Relaxed structures from a DFT study of these cases:
- the reaction Co* + Cl* + HI(g) → CoI* + HCl(g) at the added Co atom (originally bonded to 4 Cl) on CoCl2(10-14) with one added CoCl2 unit
- the reaction CoI* + Cl* → CoClI(g) at the added Co atom (originally bonded to 4 Cl) on CoCl2(10-14) with one added CoCl2 unit
- the reaction Co* + 2 Cl* → CoCl2(g) at the added Co atom (originally bonded to 4 Cl) on CoCl2(10-14) with one added CoCl2 unit
- the reaction Co* + 2 Cl* + HI(g) → CoClI(g) + HCl(g) at the added Co atom (originally bonded to 4 Cl) on CoCl2(10-14) with one added CoCl2 unit
- the etch reaction CoCl2(s) + HI(g) → CoClI(g) + HCl(g) of bulk CoCl2 (R-3m)
- the added Co atom (originally bonded to 4 Cl) carrying 1 I (the surface has 1 Cl fewer) on CoCl2(10-14) with one added CoCl2 unit

They can include metastable forms and reference structures, such as a clean host or a free molecule. Learned potentials proposed many of the starting structures, and made any amorphous part.

A slab (Cl49Co25I, net moment 75 μB), relaxed in r2SCAN+rVV10 with the first 18 atoms held:
75
Lattice="12.6963 0 0 4.9352 11.6979 0 0 0 30" pbc="T T F"
Cl 12.586 0.162 6.004
Cl 2.826 2.115 6
Cl 5.766 4.064 6.002
Cl 8.706 6.013 6.003
Cl 11.646 7.96 6.004
Cl 14.584 9.909 6.005
Cl 7.898 0.851 6.411
Cl 10.836 2.801 6.411
Cl 13.774 4.753 6.413
Cl 4.016 6.702 6.414
Cl 6.955 8.65 6.414
Cl 9.894 10.598 6.411
Co 10.335 0.365 6.519
Co 13.272 2.317 6.518
Co 3.514 4.268 6.518
Co 6.454 6.216 6.52
Co 9.395 8.165 6.52
Co 12.332 10.114 6.519
Co 7.793 1.01 8.819
Co 10.73 2.956 8.821
Co 13.667 4.92 8.825
Co 3.91 6.862 8.839
Co 6.846 8.809 8.827
Co 9.79 10.757 8.817
Cl 10.196 0.57 8.856
Cl 5.409 1.413 8.861
Cl 13.134 2.534 8.853
Cl 8.351 3.362 8.876
Cl 3.373 4.483 8.856
Cl 11.285 5.313 8.879
Cl 6.312 6.428 8.857
Cl 14.227 7.274 8.901
Cl 9.253 8.373 8.854
Cl 4.46 9.205 8.904
Cl 12.196 10.323 8.856
Cl 7.406 11.155 8.871
Cl 7.725 1.104 11.257
Co 5.341 1.518 11.299
Cl 2.942 1.943 11.286
Cl 10.669 3.042 11.263
Co 8.284 3.447 11.325
Cl 5.888 3.896 11.305
Cl 13.606 5.006 11.272
Co 11.222 5.385 11.322
Cl 8.821 5.829 11.319
Cl 3.847 6.948 11.3
Co 14.157 7.363 11.346
Cl 11.739 7.775 11.312
Cl 6.802 8.896 11.274
Cl 9.731 10.855 11.256
Co 7.356 11.252 11.321
Cl 4.964 11.682 11.287
Co 4.42 9.3 11.36
Cl 14.728 9.714 11.451
Co 12.563 0.205 13.613
Co 2.801 2.134 13.631
Co 11.591 7.908 13.649
Cl 5.245 1.647 13.703
Cl 8.183 3.571 13.745
Co 5.742 4.064 13.653
Cl 11.113 5.497 13.737
Co 8.667 5.984 13.662
Cl 7.271 11.417 13.733
Cl 13.975 7.471 13.772
Cl 4.407 9.473 13.786
Co 14.698 9.825 13.905
Cl 12.176 10.24 13.91
Cl 10.288 0.442 13.974
Cl 13.248 2.34 14.153
Cl 3.492 4.279 14.162
Cl 6.43 6.214 14.179
Cl 9.385 8.134 14.223
Co 12.82 11.101 15.945
Cl 14.516 9.723 16.293
I 6.823 1.155 17.222

A slab (Cl49Co25I, net moment 75 μB), relaxed in r2SCAN+rVV10 with the first 18 atoms held:
75
Lattice="12.6963 0 0 4.9352 11.6979 0 0 0 30" pbc="T T F"
Cl 12.586 0.162 6.004
Cl 2.826 2.115 6
Cl 5.766 4.064 6.002
Cl 8.706 6.013 6.003
Cl 11.646 7.96 6.004
Cl 14.584 9.909 6.005
Cl 7.898 0.851 6.411
Cl 10.836 2.801 6.411
Cl 13.774 4.753 6.413
Cl 4.016 6.702 6.414
Cl 6.955 8.65 6.414
Cl 9.894 10.598 6.411
Co 10.335 0.365 6.519
Co 13.272 2.317 6.518
Co 3.514 4.268 6.518
Co 6.454 6.216 6.52
Co 9.395 8.165 6.52
Co 12.332 10.114 6.519
Co 7.79 1.013 8.82
Co 10.728 2.961 8.82
Co 13.668 4.913 8.824
Co 3.913 6.857 8.838
Co 6.847 8.81 8.825
Co 9.789 10.76 8.82
Cl 10.194 0.573 8.857
Cl 5.405 1.415 8.87
Cl 13.134 2.529 8.853
Cl 8.346 3.366 8.869
Cl 3.375 4.478 8.856
Cl 11.288 5.315 8.878
Cl 6.313 6.427 8.857
Cl 14.231 7.267 8.9
Cl 9.254 8.376 8.853
Cl 4.459 9.208 8.899
Cl 12.196 10.325 8.857
Cl 7.403 11.16 8.877
Cl 7.726 1.11 11.254
Co 5.343 1.511 11.314
Cl 2.936 1.938 11.308
Cl 10.668 3.051 11.258
Co 8.28 3.463 11.313
Cl 5.88 3.891 11.324
Cl 13.606 4.99 11.27
Co 11.221 5.396 11.323
Cl 8.824 5.845 11.309
Cl 3.857 6.941 11.294
Co 14.162 7.339 11.343
Cl 11.757 7.778 11.326
Cl 6.799 8.899 11.27
Co 4.417 9.303 11.34
Cl 9.729 10.851 11.258
Co 7.353 11.253 11.323
Cl 4.95 11.688 11.325
Cl 14.729 9.689 11.461
Co 12.609 0.179 13.669
Cl 5.256 1.626 13.715
Co 2.83 2.127 13.655
Cl 8.209 3.587 13.715
Co 5.78 4.045 13.686
Cl 11.118 5.519 13.74
Co 8.692 6.016 13.656
Co 11.621 7.947 13.668
Cl 7.28 11.397 13.74
Cl 14.001 7.399 13.78
Cl 4.428 9.471 13.778
Cl 10.236 0.47 13.935
Co 14.738 9.68 13.917
Cl 12.275 10.247 13.933
Cl 13.264 2.31 14.199
Cl 3.521 4.264 14.189
Cl 6.454 6.212 14.188
Cl 9.404 8.172 14.201
Co 13.505 11.531 15.551
Cl 14.687 9.754 16.275
I 7.454 1.515 16.958

A slab (Cl49Co25I, net moment 75 μB), relaxed in r2SCAN+rVV10 with the first 18 atoms held:
75
Lattice="12.6963 0 0 4.9352 11.6979 0 0 0 30" pbc="T T F"
Cl 12.586 0.162 6.004
Cl 2.826 2.115 6
Cl 5.766 4.064 6.002
Cl 8.706 6.013 6.003
Cl 11.646 7.96 6.004
Cl 14.584 9.909 6.005
Cl 7.898 0.851 6.411
Cl 10.836 2.801 6.411
Cl 13.774 4.753 6.413
Cl 4.016 6.702 6.414
Cl 6.955 8.65 6.414
Cl 9.894 10.598 6.411
Co 10.335 0.365 6.519
Co 13.272 2.317 6.518
Co 3.514 4.268 6.518
Co 6.454 6.216 6.52
Co 9.395 8.165 6.52
Co 12.332 10.114 6.519
Co 7.798 0.995 8.818
Co 10.732 2.962 8.817
Co 13.664 4.933 8.836
Co 3.895 6.87 8.842
Co 6.845 8.813 8.817
Co 9.802 10.744 8.82
Cl 10.2 0.565 8.854
Cl 5.418 1.398 8.854
Cl 13.137 2.546 8.852
Cl 8.349 3.345 8.851
Cl 3.363 4.496 8.858
Cl 11.293 5.33 8.89
Cl 6.296 6.433 8.855
Cl 14.209 7.29 8.939
Cl 9.261 8.367 8.855
Cl 4.446 9.213 8.896
Cl 12.207 10.307 8.86
Cl 7.421 11.156 8.853
Cl 0.048 0.004 11.241
Cl 10.662 3.035 11.244
Cl 8.795 5.804 11.236
Cl 6.807 8.903 11.245
Cl 7.732 1.088 11.258
Co 5.352 1.5 11.299
Cl 2.962 1.946 11.265
Co 8.274 3.434 11.293
Cl 5.87 3.875 11.266
Cl 13.603 5.018 11.296
Co 11.201 5.389 11.329
Cl 3.832 6.966 11.303
Co 4.431 9.324 11.336
Cl 9.744 10.847 11.258
Co 7.371 11.257 11.296
Co 14.141 7.378 11.391
Cl 11.769 7.76 11.52
Cl 14.718 9.714 11.536
Co 12.628 0.263 13.571
Co 2.829 2.156 13.608
Co 5.725 4.075 13.609
Co 8.589 6.011 13.561
Cl 5.254 1.648 13.718
Cl 8.133 3.584 13.71
Cl 10.994 5.417 13.727
Cl 4.491 9.527 13.732
Cl 7.29 11.446 13.71
Cl 10.372 0.541 13.946
Cl 14.127 7.35 13.932
Co 11.496 7.766 13.947
Cl 9.223 8.194 13.932
Co 14.81 9.981 13.942
Cl 13.287 2.402 14.116
Cl 3.493 4.298 14.144
Cl 6.366 6.238 14.11
Cl 12.315 10.103 14.183
Co 13.268 8.676 15.73
Cl 15.065 9.777 16.34
I 11.444 7.37 16.798
